SiO2(101) (α-cristobalite, 4.9 single silanols/nm²), band of the antisymmetric Hf-Cl stretch of Cl bonded to Hf (mixed with the skeletal bend at Hf bonded to two Cl and three O; 2 modes per cell) at the reacting site after the step O-HfCl3* + iPrOH → O-HfCl2(OiPr)* + HCl (earlier: HfCl4 binds at O-H and loses Cl as HCl), cell area 1.6 nm² / rev-vdW-DF2 (remark: not checked against measurements; the product may have lower forms; less sure, as it couples to atoms that were held) / integrated IR absorption intensity per cell, polarised along the surface normal: 10 km/mol